{"formula": "Ti5Se4", "sg": "I4/m", "case": "bismuth substituting for titanium (BiTi) (7-fold site), with 20% bismuth", "xc": "r²SCAN", "density of states within about 0.4 eV of the Fermi energy [states/eV per atom]": 0.702}
{"formula": "MnFeNi2", "sg": "P4/mmm", "case": "neutral hydrogen interstitial (H_i), 32-atom supercell", "xc": "r²SCAN", "density of states within about 0.4 eV of the Fermi energy [states/eV per atom]": 0.674, "net spin magnetisation per cell [μB]": 0.001, "maximum spin magnetic moment on a single atom [μB]": 3.630}
{"formula": "Ta3NbTi2C6", "sg": "P3m1", "case": "neutral Ta vacancy (site 1 of 3), 48-atom cell", "xc": "r²SCAN", "density of states within about 0.4 eV of the Fermi energy [states/eV per atom]": 0.267}
{"formula": "TiPd7", "sg": "C2/m", "xc": "r2SCAN+rVV10", "density of states within about 0.4 eV of the Fermi energy [states/eV per atom]": 0.807}
{"formula": "Ta2Nb4As3P3", "sg": "Cm", "xc": "HISS", "density of states within about 0.4 eV of the Fermi energy [states/eV per atom]": 0.150}
{"formula": "cubic perovskite BaMoO3", "sg": "Pm-3m", "case": "Hf substituting for Mo, 1 in 8", "xc": "r²SCAN", "density of states within about 0.4 eV of the Fermi energy [states/eV per atom]": 0.379}
{"formula": "Nb4Cr4CN3", "sg": "Amm2", "xc": "HSE06", "density of states within about 0.4 eV of the Fermi energy [states/eV per atom]": 0.282}
{"formula": "In3Sn", "sg": "P4/mmm", "xc": "r²SCAN", "remark": "doubtful", "density of states within about 0.4 eV of the Fermi energy [states/eV per atom]": 0.458}
{"formula": "NbV2B6", "sg": "R-3m", "xc": "rSCAN", "density of states within about 0.4 eV of the Fermi energy [states/eV per atom]": 0.426}
{"formula": "Ta11Nb", "sg": "C2/m", "case": "neutral tantalum vacancy (VTa) (site 3 of 5), 36-atom supercell", "xc": "PBEsol", "density of states within about 0.4 eV of the Fermi energy [states/eV per atom]": 1.282}
{"formula": "TiAu4", "sg": "C2/m", "xc": "HISS", "density of states within about 0.4 eV of the Fermi energy [states/eV per atom]": 0.409}
{"formula": "TaWRu6", "sg": "P4/mmm", "xc": "HSE06", "density of states within about 0.4 eV of the Fermi energy [states/eV per atom]": 0.808}
{"formula": "Ta3Nb5P8", "sg": "Cm", "xc": "mBEEF", "density of states within about 0.4 eV of the Fermi energy [states/eV per atom]": 0.204}
{"formula": "VOF (vanadium(III) oxyfluoride)", "sg": "P41212", "case": "neutral lithium interstitial (Li_i), 24-atom supercell", "xc": "PBEsol", "density of states within about 0.4 eV of the Fermi energy [states/eV per atom]": 0.551, "spin polarization near EF [%]": 99.97, "net spin magnetisation per cell [μB]": 17, "maximum spin magnetic moment on a single atom [μB]": 1.738}
{"formula": "La2PtNi4Sb3", "sg": "C222", "case": "tin substituting for antimony (SnSb) (5-fold site), 1 in every 9 substituted", "xc": "optB88-vdW", "density of states within about 0.4 eV of the Fermi energy [states/eV per atom]": 0.734}
{"formula": "Pd5Ni3", "sg": "P4/mmm", "xc": "r2SCAN+rVV10", "density of states within about 0.4 eV of the Fermi energy [states/eV per atom]": 1.046, "spin polarization near EF [%]": -70.81, "maximum spin magnetic moment on a single atom [μB]": 1.077}
{"formula": "Ni2CuZn5", "sg": "I4/mmm", "case": "Pd substituting for Cu, 1 in 4", "xc": "r²SCAN", "density of states within about 0.4 eV of the Fermi energy [states/eV per atom]": 0.390}
{"formula": "Y3PtPd2Sn3", "sg": "P31m", "case": "neutral Pd-on-Y antisite, 27-atom cell", "xc": "HSE06", "density of states within about 0.4 eV of the Fermi energy [states/eV per atom]": 0.388}
{"formula": "Ca5TaN4F2", "sg": "Amm2", "case": "neutral calcium vacancy (VCa) (5-fold site), 36-atom supercell", "xc": "MS-PBEl", "remark": "doubtful: a missing or small moment may come from starting with too little spin, or none", "density of states within about 0.4 eV of the Fermi energy [states/eV per atom]": 0.077}
{"formula": "Ir8Pt", "sg": "I4/mmm", "xc": "vdW-DF2", "density of states within about 0.4 eV of the Fermi energy [states/eV per atom]": 1.048}
{"formula": "Ti2Co3Ni4Al5", "sg": "P4mm", "case": "iridium substituting for cobalt (IrCo) (site 2 of 3), with 16.7% iridium", "xc": "r²SCAN", "density of states within about 0.4 eV of the Fermi energy [states/eV per atom]": 0.644}
{"formula": "Hf2NbC3", "sg": "P-3m1", "case": "scandium substituting for niobium (ScNb), 1 in every 4 substituted", "xc": "HSE06", "density of states within about 0.4 eV of the Fermi energy [states/eV per atom]": 0.149}
{"formula": "SrMo6Se8", "sg": "R-3", "case": "W substituting for Mo, 1 in 12", "xc": "r²SCAN", "density of states within about 0.4 eV of the Fermi energy [states/eV per atom]": 0.377}
{"formula": "WPdNi2Ge2", "sg": "P4mm", "case": "neutral Pd-on-Ni antisite, 24-atom cell", "xc": "HSE06", "density of states within about 0.4 eV of the Fermi energy [states/eV per atom]": 0.472}
{"formula": "Sc3Se", "sg": "P1", "case": "neutral carbon interstitial (C_i), 32-atom supercell", "xc": "HSE06", "density of states within about 0.4 eV of the Fermi energy [states/eV per atom]": 0.709}
{"formula": "Ti2AlN MAX phase", "xc": "optB88-vdW", "density of states within about 0.4 eV of the Fermi energy [states/eV per atom]": 0.458}
{"formula": "Ti2MoC2Si", "sg": "P-6m2", "case": "neutral interstitial titanium (Ti_i), 48-atom supercell", "xc": "r2SCAN-L", "density of states within about 0.4 eV of the Fermi energy [states/eV per atom]": 0.402}
{"formula": "BaAu2Sn", "sg": "P63/mmc", "case": "copper substituting for gold (CuAu), with 6.25% copper", "xc": "PBEsol", "density of states within about 0.4 eV of the Fermi energy [states/eV per atom]": 0.486}
{"formula": "SrNiAs2", "sg": "C2/c", "xc": "HISS", "density of states within about 0.4 eV of the Fermi energy [states/eV per atom]": 0.281}
{"formula": "La12Ag2AuZn6Al3", "sg": "C2/m", "xc": "r2SCAN+SOC", "density of states within about 0.4 eV of the Fermi energy [states/eV per atom]": 0.856}
{"formula": "TiTaAl4", "sg": "Cmcm", "case": "silver substituting for titanium (AgTi), 1 in every 6 substituted", "xc": "TM", "density of states within about 0.4 eV of the Fermi energy [states/eV per atom]": 0.430}
{"formula": "ScNiAl4", "sg": "P21/m", "xc": "HSE06", "density of states within about 0.4 eV of the Fermi energy [states/eV per atom]": 0.250}